DFT results

Task: estimate the hybrid DFT (HSE06) result for a (110) slab of monoclinic K$_5$AuCl$_4$ in C2/m (12.6 Å thick).
Answer: ionization potential 5.37 eV